We ran PET-OMAD-S (machine-learned potential) on SrSn4SeS4 (Imm2) (remark: doubtful: the cell and its end members may not have kept one structure) and found that its energy of mixing from SrSn4Se5 and SrSn4S5 in the Immm structure is -2.752 meV/atom. We ran HSE on SrSn4Se2S3 (Imm2) (remark: doubtful: it includes the strain energy of another functional's geometry) and found that its energy of mixing from SrSn4Se5 and SrSn4S5 in the Immm structure is 4.554 meV/atom.